Computed values

Calculations on the gas-phase reaction W(OH)₃Cl₂ + H₂O → W(OH)₄Cl + HCl with ωB97X-D3(BJ) yield a W-O distance (new bond, first product) of 1.89 Å, a W-O Mayer BO (bond formed, product 1) of 1.18, a Hirshfeld partial charge on the W atom of the first product of 0.77 e, an interatomic distance R(H-Cl) of the newly created bond in the second product of 1.28 Å and a Mayer bond order between the newly bonded H and Cl atoms in the second product of 0.99.